Computed values

SnI + F⁺ + 2e⁻ channel in the electron ionization of gas-phase SnFI; r²SCAN-D4//ωB97X-D3(BJ) (remark: not checked against measurements); thermodynamic threshold energy at 0 K 22.51 eV
gas-phase dissociative electron attachment e⁻ + PdMe → Pd + CH3⁻; PBE0-D3(BJ)//ωB97X-D3(BJ) (remark: not checked against measurements); thermodynamic threshold energy at 0 K 1.98 eV
gas-phase dissociative electron attachment e⁻ + SiMe2(OSiMe3)2 → (CH3)3SiOSi(CH3)OSi(CH3)3 + CH3⁻, parent molecule: octamethyltrisiloxane; PBE0-D3(BJ)//ωB97X-D3(BJ) (remark: not checked against measurements); thermodynamic threshold energy at 0 K 3.99 eV
the gas-phase dissociative ionization e⁻ + n-C3F7OCF=CF2 → CF2OCFCF2 + C2F5⁺ + 2 e⁻, parent molecule: perfluoro(propyl vinyl ether); B2GP-PLYP-D3(BJ)//ωB97X-D3(BJ) (remark: this method's mean absolute error is over its lab check's limit); thermodynamic threshold energy at 0 K 13.04 eV
gas-phase dissociative electron attachment e⁻ + AlMe2(iPr) → AlMe(iPr)⁻ + CH3; PBE0-D3(BJ)//ωB97X-D3(BJ) (remark: not checked against measurements); thermodynamic threshold energy at 0 K 2.51 eV
reaction CCl2I(g) + e⁻ → CCl2⁺(g) + I⁻(g) + e⁻; PBE0-D3(BJ)//ωB97X-D3(BJ) (remark: not checked against measurements); thermodynamic threshold energy at 0 K 7.87 eV
gas-phase dissociative ionization e⁻ + HfCl3(NEt2) → HfCl3 + NEt2⁺ (rearranged) + 2 e⁻; r²SCAN-D4//ωB97X-D3(BJ) (remark: not checked against measurements); thermodynamic threshold energy at 0 K 9.28 eV
NH2⁻ + Ru(NH2) fragmentation channel in DEA to gaseous Ru(NH2)2; CCSD(T)//ωB97X-D3(BJ) (remark: not checked against measurements; a ground state's spin is unsure); thermodynamic threshold energy at 0 K 2.51 eV
the gas-phase dissociative electron attachment e⁻ + IrFCl3 → IrFCl2⁻ + Cl; r²SCAN-D4//ωB97X-D3(BJ) (remark: not checked against measurements); thermodynamic threshold energy at 0 K -0.15 eV
the gas-phase ion-pair formation e⁻ + ZrCp(NMe2)3 → Zr(NMe2)3⁺ + Cp⁻ + e⁻; B2GP-PLYP-D3(BJ)//ωB97X-D3(BJ) (remark: not checked against measurements); thermodynamic threshold energy at 0 K 7.54 eV
the gas-phase dissociative ionization e⁻ + Ta(O)H2 → Ta(O)H⁺ + H + 2 e⁻; PBE0-D3(BJ)//ωB97X-D3(BJ) (remark: not checked against measurements; a ground state's spin is unsure); thermodynamic threshold energy at 0 K 10.96 eV
gas-phase ion-pair formation e⁻ + AlMe2Br → AlMeBr⁺ + CH3⁻ + e⁻; CCSD(T)//ωB97X-D3(BJ) (remark: not checked against measurements); thermodynamic threshold energy at 0 K 10.32 eV
gas-phase dissociative ionization e⁻ + Zr(MeCp)(OMe) → Zr(OMe)⁺ + MeCp + 2 e⁻; B2GP-PLYP-D3(BJ)//ωB97X-D3(BJ) (remark: not checked against measurements); thermodynamic threshold energy at 0 K 10.50 eV
gas-phase dissociative ionization e⁻ + InH2Me → InHMe⁺ + H + 2 e⁻; ωB97M-V//ωB97X-D3(BJ) (remark: not checked against measurements); thermodynamic threshold energy at 0 K 9.27 eV
the gas-phase dissociative electron attachment e⁻ + MoMeF2 → MoMeF⁻ + F; PBE0-D3(BJ)//ωB97X-D3(BJ) (remark: not checked against measurements; a ground state's spin is unsure); thermodynamic threshold energy at 0 K 4.36 eV
gas-phase dissociative ionization e⁻ + Hf(MeCp)(NMe2) → Hf(NMe2) + MeCp⁺ + 2 e⁻; PBE0-D3(BJ)//ωB97X-D3(BJ) (remark: not checked against measurements; a ground state's spin is unsure); thermodynamic threshold energy at 0 K 12.00 eV